Simulation summary

DFT-r2SCAN run on Pb₄SnTe₅ in #166, (112̄0) slab, thickness t = 6.8 Å finished: average nearest-neighbor distance = 3.081 Å, z_max − z_min of the slab's atomic positions = 4.532 Å, minimum nearest-neighbour distance = 3.002 Å
PBE+D3 run on diantimony triselenide in #62 (remark: doubtful: the k-points may have missed a band edge, or a crossing of bands) finished: theoretical electronic band gap = 0.80 eV [expt.: band gap = 1.2 eV (300 K)]
DFT-PBE run on Nb₄AsN₃ in #5 finished: mixing energy relative to NbN and NbAs in the I41md structure = 373.7 meV/atom
DFT-PBE run on zinc-blende InP in F-43m, (110) surface, 16.9 Å film finished: conduction band minimum below the vacuum level = 4.29 eV [expt.: electron affinity = 4.38 eV (single crystal, (110) face, photoelectric threshold minus gap)]
PBE+D3(BJ) run on TiPtTe₄ in #12 finished: density of states N(E) averaged over approximately EF ± 0.4 eV = 0.592 states/eV per atom, Drude plasma energy ħω_p averaged over directions = 2.889 eV, bulk resistivity × MFP, directional mean = 24.62 10⁻¹⁶ Ω m²
DFT-r2SCAN run on SnSi4Ge5 in I-4m2, Al substituting for Si (site 1 of 2), 25% Al finished: theoretical HOMO-LUMO gap = 0.000 eV
DFT-r2SCAN run on Nb₂W₂CN₃ in #6, V_N⁰ defect (site 3 of 3), 24-atom host supercell finished: mean outward NN displacement Δr around the defect = -0.003 Å, max. displacement of host atoms = 0.094 Å
HSE06@PBE run on hafnium germanate in #65 finished: theoretical widest DOS gap near the Fermi level EF = 3.183 eV, theoretical HOMO-LUMO gap = 3.183 eV